First-principles data

In5P2As3 in F222, S substituting for As (site 2 of 2), 1 in 9
functional: PBEsol
substitution energy: -0.02 eV

InAlAs2 in P3m1, point defect Mg_{Al}, 1 in every 9 substituted
functional: HSE06
substitution energy: 0.72 eV

NbPtSi in Pnma, point defect Fe_{Pt}, 1 in every 8 substituted
functional: r2SCAN
substitution energy: 0.93 eV

Y8BTe4Se3 in R-3m, point defect I_{Te} (site 1 of 2), 1 in every 8 substituted
functional: HSE06
substitution energy: 0.75 eV

YScPd in Pnma, point defect Co_{Pd}, 1 in every 8 substituted
functional: HSE06
substitution energy: 2.36 eV

Ti2ZnN MAX phase, point defect W_{Ti}, 1 in every 16 substituted
functional: r2SCAN
substitution energy: 2.06 eV

Cd4Zn4S7Se in P3m1, point defect Ga_{Zn} (site 3 of 4), 1 in every 12 substituted
functional: r2SCAN
substitution energy: 1.57 eV

calcium tungsten oxide (CaWO4) in C2/c, point defect Co_{W}, 1 in every 4 substituted
functional: HSE06
substitution energy: 9.71 eV

delafossite LaCuO2 in R-3m, Li substituting for Cu, 1 in 8
functional: PBEsol
substitution energy: -1.83 eV

Rh3NiZn4 in P4/mmm, point defect Au_{Rh} (8-fold site), 1 in every 12 substituted
functional: PET-MAD-S 1.6 (machine-learned potential)
substitution energy: -0.09 eV

Mg2MnO3 in Immm, point defect Al_{Mn}, 1 in every 6 substituted
functional: r²SCAN+rVV10
substitution energy: 0.25 eV

δ′-Ti2N in I41/amd, Bi substituting for Ti, 1 in 20
functional: r2SCAN
substitution energy: 5.35 eV

HfMoSb4 in Cm, point defect Sn_{Sb} (next to 3 Hf and 2 Mo), 1 in every 32 substituted
functional: BEEF-vdW
remark: doubtful: it includes the strain energy of another functional's geometry
substitution energy: 0.49 eV

TaRuCoAl in F-43m, point defect Ni_{Co}, 1 in every 8 substituted
functional: r2SCAN
remark: doubtful
substitution energy: 0.18 eV

americium antimonide (AmSb) in R-3m, point defect Cd_{Sb}, 1 in every 14 substituted
functional: MS-PBEl
remark: doubtful: it includes the strain energy of another functional's geometry
substitution energy: 2.00 eV

V2AlC MAX phase in P63/mmc, Mg substituting for V, 1 in 16
functional: r²SCAN+rVV10
substitution energy: 2.05 eV

LaBiAl2O6 in R32, Pb substituting for Bi, 1 in 4
functional: r2SCAN
substitution energy: 1.03 eV

Ge3Si2 in I-4m2, Bi substituting for Si (site 1 of 2), 1 in 20
functional: PBEsol
substitution energy: 1.34 eV

AlB2-type scandium diboride, point defect C_{B}, 1 in every 16 substituted
functional: HSE06
substitution energy: 0.61 eV

MgCdZn2O4 in I-4, Ge substituting for Cd, 1 in 5
functional: MACE-MPA-0+D3(BJ) (machine-learned potential)
substitution energy: 0.04 eV

Au2Ag3In2 in C2/m, Cu substituting for Ag (next to 5 Ag, 4 Au and 3 In), 1 in 12
functional: PBEsol
substitution energy: 0.28 eV

SrPtGa3 in I4mm, point defect Ag_{Pt}, 1 in every 5 substituted
functional: r²SCAN+SOC
remark: doubtful: it includes the strain energy of another functional's geometry
substitution energy: 1.63 eV

WCo3Ni4 in I4/mmm, Pd substituting for Co (next to 4 Co and 8 Ni), 1 in 12
functional: r2SCAN
substitution energy: 0.24 eV

Sc2Pd5Al in Pbam, W substituting for Sc, 1 in 8
functional: r²SCAN+SOC
remark: doubtful: it includes the strain energy of another functional's geometry
substitution energy: 4.53 eV

Cu3N in Pm-3m, F substituting for N, 1 in 8
functional: HSE06
substitution energy: -1.16 eV

Ti3Ta3Si4 in C2, point defect In_{Si} (site 3 of 3), 1 in every 12 substituted
functional: r2SCAN
substitution energy: 2.67 eV

scandium sesquisulfide (Sc2S3) in Fddd, point defect La_{Sc} (site 2 of 2), 1 in every 16 substituted
functional: PBEsol
substitution energy: 0.25 eV

Sc2ZrAlC in P4/mmm, point defect B_{C}, 1 in every 6 substituted
functional: MACE-MPA-0 (machine-learned potential)
substitution energy: 1.30 eV

Ti in P6/mmm, Rh substituting for Ti (11-fold site), 1 in 36
functional: r²SCAN+SOC
substitution energy: -1.16 eV

wurtzite GaN in P63mc, Sb substituting for Ga, 1 in 18
functional: HSE06
substitution energy: 5.02 eV

Hf4GeSi in P4/mcc, point defect Zr_{Hf}, 1 in every 16 substituted
functional: r²SCAN+SOC
remark: doubtful: it includes the strain energy of another functional's geometry
substitution energy: -0.09 eV

Au13Cu3 in Amm2, Hg substituting for Au (site 4 of 7), 1 in 26
functional: MACE-MPA-0 (machine-learned potential)
substitution energy: 0.24 eV